Computed values

Q: What does GFN1-xTB (tight binding) give for Pb4HgSe5 (I4/mmm)?
A: The VRH shear modulus G is 40.37 GPa, the VRH Young's modulus is 105.0 GPa, the C11 is 144.3 GPa, the C12 is 108.2 GPa, the C13 is 11.02 GPa and the C33 is 240.6 GPa.

Q: What does optB88-vdW give for CuC₅N₃H₄S (P2₁, #4)?
A: The me* is 6.12 m0.

Task: estimate the DFT-PBE result for HgPdCa₂O₄ (P4/mmm, #123) (remark: doubtful).
Answer: average DOS within approximately ±0.2 eV of the Fermi level 0.199 states/eV per atom

Task: estimate the DFT (r2SCAN) result for Pb2TiHfO6 (P4/mmm).
Answer: formation energy -2.68 eV atom⁻¹

Task: estimate the AM05 result for AgCuCo₂Nb₂ (Pmma, #51) (sheared by +4.5% between the [100] and [010] axes).
Answer: calculated energy gap 0.00 eV

Q: What does DFT (LDA) give for 3R graphite (carbon) (+1% biaxial strain parallel to (0001))?
A: The lowest Γ-point phonon frequency excluding acoustic modes (imaginary reported as negative) is 881.4 cm⁻¹.

Q: What does DFT-PBE give for Cd₂AsCl (R3m, #160) (under 2 GPa pressure)?
A: The volume is 28.8 Å³/atom.

Task: estimate the DFT-PBEsol result for Heusler AlNi₂Mn (+1.5% uniaxial strain parallel to [001]).
Answer: D_calc 7.097 g/cm3, average nearest-neighbor distance 2.474 angstrom, minimum distance from Al to its nearest neighbors 2.474 angstrom, distance from aluminum to the furthest atom in its first coordination sphere 2.474 angstrom and mean lateral strain ε_lat -0.685 %

Task: estimate the DFT-PBE result for AgNaS (Pnma, #62).
Answer: formation energy -0.52 eV atom⁻¹

Q: What does DFT (LDA) give for GaInSc₂S₆ (P-6m2, #187)?
A: The formation energy is -1.20 eV atom⁻¹.

Task: estimate the DFT (r2SCAN) result for Co₃IrSi₈ (R-3m, #166) (under 4 GPa pressure).
Answer: lattice parameter along the a axis 3.760 angstrom, c-axis lattice parameter 37.96 angstrom, D_calc 6.363 g/cm3, average nearest-neighbor distance 2.277 angstrom and ⟨d⟩ from the Ir site to its 8 NNs 2.443 angstrom

Q: What does DFT (LDA) give for SnAg₂Au₃ (C2/m, #12)?
A: The average DOS within approximately ±0.2 eV of the Fermi level is 0.226 states/eV per atom.